First-principles data

Ti4TaN4 in I4/m, (100)-oriented surface, 13.3 Å thick film / WC / work function φ 2.7 eV
CsFe2S3 in C2/m / hybrid DFT (HSE06) / calculated maximum gap around the Fermi energy 2.423 eV / calculated E_LUMO − E_HOMO 2.423 eV / highest spin magnetic moment among all atomic sites 3.194 μ_B
Ti5O in C2/c / HSE12 / density of electronic states g(E) within roughly 0.4 eV on either side of the Fermi level 0.408 states/eV per atom
Ba2ZrTiN4 in P4mm, neutral zirconium on the barium site (14-fold site), 32-atom simulation cell / WC (remark: doubtful) / net μ_spin per cell 0.416 μ_B / highest spin magnetic moment among all atomic sites 0.053 μ_B